We ran r2SCAN meta-GGA on an In atom (bonded to 5 O; to 6 O without the defect; 2.16 Å from the defect) at an O vacancy with one H 2.9 Å away (charge -1; as H on metal; the missing O was bonded to 3 In and 1 Zn; the metals nearest to the vacant site are In at 1.9 Å, In at 2.1 Å, Zn at 2.2 Å, In at 2.2 Å and In at 3.6 Å) in amorphous In-Ga-Zn oxide (In:Ga:Zn = 4:1:1) (remark: not checked against measurements; a learned potential made the glass; it may ionize in a larger cell; metals trap two of the electrons, and in HSE06 such forms are almost never as stable as charge +1; without the cell's charged background, about 0.2 eV higher per unit of positive charge; with the core hole its sign may differ) and found that its In 1s binding energy shift without final-state effects, relative to the In average in the defect-free film is -0.31 eV and its initial-state In 1s core-level shift (CLS) from the same atom's binding energy in the pristine structure is 0.49 eV.